LDA gives a 2D slab of stannous oxide (Pmn2₁, orthorhombic) (4 monolayers) (remark: doubtful: this method may have relaxed the cell to another structure than the given one) a hole effective mass (harmonic mean over directions) of 2.438 m_0.
rev-vdW-DF2 predicts that GeBi2S2Te2 (R3m) has a hole effective mass (harmonic mean over directions) of 0.622 m_0.
WC gives Mg₂GeSiO₆ (R3, rhombohedral) a hole effective mass (harmonic mean over directions) of 2.264 m_0.
GGA-PBE predicts that a 2D slab of Pb₂SeSO₆ (remark: doubtful) has a hole effective mass (harmonic mean over directions) of 6.554 m_0.
LDA gives BaSe2 (C2/c) (remark: doubtful) a hole effective mass (harmonic mean over directions) of 1.097 m_0.
GGA-PBEsol gives Hf₂GeSiO₈ (I4̄, tetragonal) (remark: doubtful) a hole effective mass (harmonic mean over directions) of 1.415 m_0.
LDA predicts that Sr₄ZrTi₃O₁₂ (Im3̄m, cubic) (remark: doubtful) has a hole effective mass (harmonic mean over directions) of 1.218 m_0.
r²SCAN predicts that PbHg₂SeTe₂ (Cm, monoclinic) has a hole effective mass (harmonic mean over directions) of 0.535 m_0.
GGA-PBE predicts that MnP₂GeSe₆ (C2, monoclinic) has a hole effective mass (harmonic mean over directions) of 0.689 m_0 and a max. atomic spin moment ms of 4.090 μ_B.
GGA-PBE gives LaScTa₂O₈ (I4̄, tetragonal) (remark: doubtful) a hole effective mass (harmonic mean over directions) of 1.810 m_0.
GGA-PBE predicts that YScAlN₃ (P3m1, trigonal) has a hole effective mass (harmonic mean over directions) of 0.430 m_0, an isotropic shear modulus μ (Hill approximation) of 109.7 GPa, an aggregate Young's modulus Y (VRH) of 275.8 GPa, a C11 of 348.8 GPa and a C12 of 126.5 GPa.
GGA-PBE predicts that ordered MgTe₀.₂₅Se₀.₇₅ (P4̄3m, cubic) has a hole effective mass (harmonic mean over directions) of 0.484 m_0, an isotropic shear modulus μ (Hill approximation) of 15.19 GPa, an aggregate Young's modulus Y (VRH) of 40.68 GPa, a max. Γ phonon freq. (computed cell) of 307.2 cm^-1, an energy of mixing ΔE_mix (reference states: MgTe and MgSe, both in space group F4̄3m) of 15.79 meV per atom and a Voigt-Reuss-Hill Poisson ratio ν_VRH of 0.339.